gas-phase dissociation C2F5CH=CH2⁻ (much stretched) → CF3CFCHCH2⁻ + F, parent molecule: 3,3,4,4,4-pentafluoro-1-butene
functional: ωB97M-V//ωB97X-D3(BJ)
remark: not checked against measurements; the ion is at best metastable; a dipole-bound anion wouldn't show in this basis
0 K dissociation energy: 2.74 eV

TaN in P-6m2, Co on Ta's site
functional: r²SCAN
QTAIM atomic charge q(Co): 0.53 e
magnetic moment on the Co atom: 1.58 μB
Ω_rel: -2.7 Å^3
shortest cobalt-nitrogen distance: 2.20 Å
shortest cobalt-tantalum distance: 2.72 Å

molecular O2 at an interstitial site in a-InGaZnO4, EF = E_CBM, with respect to O2(g), site bordering a void, geometry at charge 0: spin-triplet O2, both O atoms without metal bonds
functional: HSE06 (relaxed in HSE06)
remark: a learned potential made the glass; not checked against measurements, and a related check on crystals missed; without dispersion; one site in one model
E_form, charge state -1: 0.17 eV

Cl atom loss from gaseous BCl2(PH3) upon electron attachment, with rearrangement of the BCl(PH3)⁻ fragment
functional: r2SCAN-D4//ωB97X-D3(BJ)
remark: not checked against measurements
thermodynamic threshold (T = 0 K): 1.31 eV